First-principles data

r²SCAN predicts that Ga on Si's site at the 30° Shockley partial in Si in Fd-3m, cubic (Burgers vector 1/6⟨112⟩, line along ⟨110⟩, glide plane (111), core structure: glide set, with its core atoms paired along the line, one defect per 15.4 Å of line) (remark: this method missed its lab check) has an Eb to the dislocation (q = -1, Eb > 0 attractive) of 0.24 eV. r²SCAN on PBEsol geometries gives the Mo vacancy at the 1/2⟨111⟩ edge dislocation in Mo in Im-3m (Burgers vector 1/2⟨111⟩, line along ⟨112⟩, glide plane (110), one defect per 7.7 Å of line) (remark: this method missed its lab check in other metals) a defect–dislocation interaction energy, with attraction counted as positive of 2.14 eV. dielectric-dependent r²SCAN hybrid on r²SCAN geometries gives the As vacancy at the Ga core of the 30° Shockley partial in GaAs in F-43m, cubic (Burgers vector 1/6⟨112⟩, line along ⟨110⟩, glide plane (111), core structure: glide set, with its core atoms paired along the line, one defect per 16.0 Å of line) (remark: the same calculation in r2SCAN missed its lab check in Si; includes the potential of a charged line, which depends on the cell) an Eb to the dislocation (q = +1, Eb > 0 attractive) of 1.15 eV. RPBE on PBEsol geometries gives the W vacancy at the 1/2⟨111⟩ 71° mixed dislocation in W in Im-3m, cubic (dislocation with b = 1/2⟨111⟩ lying along ⟨111⟩ in the (110) slip plane, defect–image distance 8.2 Å along the line) (remark: the same calculation in r2SCAN missed its lab check) a defect–dislocation interaction energy, with attraction counted as positive of 1.93 eV. HSE06 on r²SCAN geometries predicts that B on C's site at the Si core of the Frank partial of vacancy type in SiC in P63mc, hexagonal (4H polytype, b = 1/4[0001], line direction ⟨11-20⟩, fault plane (0001), lowest-energy core found, one defect every 12.3 Å along the line) (remark: the same calculation in r2SCAN missed its lab check in Si) has a defect–dislocation interaction energy, attraction counted as positive, Fermi energy 0.59 eV above the valence band edge of 1.79 eV and a defect–dislocation interaction energy, attraction counted as positive, Fermi energy 2.27 eV above the valence band edge of 1.18 eV. r²SCAN predicts that P on N's site at the threading edge (a-type) dislocation in GaN in P63mc, hexagonal (Burgers vector 1/3⟨11-20⟩, line along [0001], glide plane (1-100), core structure: 5/7 ring, one defect per 10.4 Å of line) (remark: this method missed its lab check in Si) has a defect–dislocation interaction energy, attraction counted as positive, Fermi energy 1.14 eV above the valence band edge of 2.91 eV and a defect–dislocation interaction energy, attraction counted as positive, Fermi energy 1.99 eV above the valence band edge of 2.86 eV. GGA-PBEsol gives Ti on Cu's site at the 1/2⟨110⟩ 60° dislocation in Cu in Fm-3m, cubic (dislocation with b = 1/2⟨110⟩ lying along ⟨110⟩ in the (111) slip plane, defect–image distance 7.6 Å along the line) (remark: the same calculation in r2SCAN missed its lab check) a defect–dislocation interaction energy, with attraction counted as positive of 0.21 eV. r²SCAN predicts that interstitial H at the perfect screw dislocation in Ge in Fd-3m (Burgers vector 1/2⟨110⟩, line along ⟨110⟩, core structure: glide set, reconstructed with a double period, one defect per 16.1 Å of line) (remark: this method missed its lab check in Si; the clean dislocation would itself be charged) has an Eb to the dislocation, attraction positive, EF − E_VBM = 48% of Eg, q = 0 at the core and +1 in the bulk of 0.86 eV.